Computed values

free-standing (100) slab of nonpolar orthorhombic (Pbcn) Hf0.5Zr0.5O2 with 6 cation layers, indexing basis (a, b, c) = (4.9, 5.7, 5.2) Å, interleaved Hf and Zr planes, ε∥ = +1.5% (biaxial), both faces bare
functional: r2SCAN+rVV10
remark: not checked against measurements
cation layer 1–2 spacing (surface layer = 1, avg. of both sides): 2.420 angstrom
cation layer 2–3 spacing (surface layer = 1, avg. of both sides): 2.435 angstrom
cation layer 3–4 spacing (surface layer = 1, avg. of both sides): 2.431 angstrom